Task: estimate the r2SCAN+rVV10 result for the reaction Mo(CO)6 → Mo(CO)5* + CO* at a full inhibitor layer of 1,3-dimethylimidazol-2-ylidene (bound by IMe → C5H7N2* + ½ H2; 2.6 per nm²) on clean Mo(110) (in-plane cell area 1.54 nm²) (remark: an unconfirmed saddle; the inhibitors move aside, over an unknown barrier).
Answer: shorter of the two reacting Mo-C distances at the TS 2.87 Å and TS Mo···C distance, longer reacting contact 3.43 Å

Q: What does HISS give for an O vacancy near the interface of SiO2 on Si0.5Ge0.5(001) strained to Si (3.0 Å into the amorphous SiO2 from interface 2, at a site bonded to 2 Si, Fermi level at the VBM of Si0.5Ge0.5, against O2 molecules) (remark: one site in one model; not checked against measurements)?
A: The E_form(q = 0) is 6.64 eV.

Task: estimate the HSE06 on r2SCAN geometries result for a Ga atom (bonded to 4 O; 3.76 Å from the defect) at an O vacancy holding one H (charge +1; as H on metal; the missing O was bonded to 1 In, 1 Ga and 1 Zn; nearest metals In at 1.8 Å, Zn at 2.5 Å, Ga at 2.6 Å, In at 3.2 Å and Zn at 3.4 Å) in amorphous In-Ga-Zn oxide (In:Ga:Zn = 1:1:4) (remark: such values missed their lab check; a learned potential made the glass).
Answer: ⁷¹Ga NMR quadrupolar coupling parameter C_Q 16.6 MHz

Task: estimate the r2SCAN result for an O vacancy (charge +2) in amorphous gallium zinc oxide with an atomic Ga:Zn ratio of 1:5 (remark: not checked against measurements; a learned potential made the glass; without the cell's charged background, about 0.2 eV higher per unit of positive charge; with the core hole its sign may differ; some sites include a lasting rearrangement of the glass).
Answer: initial-state O 1s binding energy shift (averaged over O atoms within 4 Å of the defect, relative to the same atoms in the defect-free structure, mean of 8 sites) 0.28 eV, initial-state O 1s core-electron binding energy shift (ΔCEBE) from the same atoms in the defect-free host, averaged over O within 4 Å of the defect, minimum of 8 sites sampled 0.06 eV and initial-state O 1s BE shift (avg. over O within 4 Å of the defect vs. same atoms without it, max. of 8 sites) 0.39 eV

Q: What does B2GP-PLYP-D3(BJ)//ωB97X-D3(BJ) give for the gas-phase reaction e + C₂H₅Br → CH₃⁺ + CH₂Br + 2e (parent molecule: bromoethane) (remark: this method's mean absolute error is over its lab check's limit)?
A: The minimum energy thermochemically required for the reaction at 0 K is 13.51 eV.

Task: estimate the B2GP-PLYP-D3(BJ)//ωB97X-D3(BJ) result for the gas-phase dissociative ionization e⁻ + Si(OH)2(OEt)2 → Si(OH)2(OEt)⁺ + OEt + 2 e⁻ (remark: not checked against measurements; a structure keeps a stray imaginary mode).
Answer: minimum energy thermochemically required for the reaction at 0 K 11.59 eV

Task: estimate the r2SCAN result for a complex of C substituting for O and interstitial H in monoclinic HfO₂ (charge +3, at a 3-fold site of O, C1 symmetry, local vibrational mode: the 3rd highest of 5, a bend or wag of H across its bond to C).
Answer: kinetic energy distribution (KED) fraction for the H atom in the defect 0.82, kinetic energy distribution (KED) fraction for the C atom in the defect 0.11 and fractional contribution to the kinetic energy of the mode from one oxygen atom located 1.45 Å from the defect carbon 0.06

Task: estimate the harmonic transition-state theory on rev-vdW-DF2 result for the loss of one H atom from adsorbed PH₂ to the Co/Si-terminated CoSi(100) surface, leaving PH* and H* (remark: this method missed its lab check on barriers).
Answer: log10(kf/s⁻¹) at 200 °C 10.6, log10(kf/s⁻¹) at 300 °C 11.1, log10(kf/s⁻¹) at 400 °C 11.4 and 300 °C reverse rate constant per site at unit coverages, log10(k/s⁻¹) 9.2